| Compound | Symmetry | Functional | Remark | Enthalpy of formation [eV/atom] |
|---|---|---|---|---|
| Ge5SSe5Te4 | P3m1, No. 156 | rev-vdW-DF2 | - | -0.06 |
| Cd3Zn2SSe4 | R3m | LDA | doubtful: it includes the strain energy of another functional's geometry | -0.58 |
| Ni7AgCuSn3 | Imm2, No. 44 | BLYP | doubtful: it includes the strain energy of another functional's geometry | 0.16 |
| La3Fe2Co6Ni | R-3m, No. 166 | PET-OMat-S (machine-learned potential) | - | -0.07 |